Calculated properties

Crystal	Symmetry	Case	Method	Result	lab value
Ba3Al2Si2H4	R-3m	(0001) surface	r²SCAN+rVV10	ionization potential 4.00 eV	-
Na4BaO3	C2/m	element: Na, temperature: 600, vacancies: 0	PET-MAD, by classical dynamics	log10 of Na's tracer diffusion coefficient (or its upper limit) at 600 K in the perfect crystal, in dynamics under a universal potential -5.80 cm²/s; log10 of Na's ionic conductivity (or its upper limit) at 600 K in the perfect crystal, in dynamics under a universal potential -0.50 S/cm; activation energy of Na's diffusion in the perfect crystal, in dynamics under a universal potential 0.29 eV	-
rocksalt HfN	-	-	r2SCAN meta-GGA	density 13.80 g/cm³; energy above competing phases 39 meV/atom; cohesive energy 7.45 eV/atom; states at Fermi level 0.30 per eV per atom	density = 14 g/cm³, cohesive energy = 7.99 eV per atom (NaCl type)
3R-AgScO₂	-	-	r²SCAN+rVV10	density 5.63 g/cm³; cohesive energy 5.80 eV/atom	-
BaPt	No. 194	-	r²SCAN+rVV10	computed band gap 0.00 eV	-
Lu₄C₂PI	No. 187	-	r²SCAN+rVV10	mean surface energy of the equilibrium shape 0.95 J/m²; share of the equilibrium shape on its main form of face 55 %; flatness of the equilibrium shape 2.68; elongation of the equilibrium shape 1	-
beta-Cu₂HgI₄	No. 121	-	r²SCAN+rVV10	net magnetic moment 0.00 μB per atom	-
Ag3Bi5I12	R3	no spin	r2SCAN meta-GGA	computed least direct gap 1.84 eV	-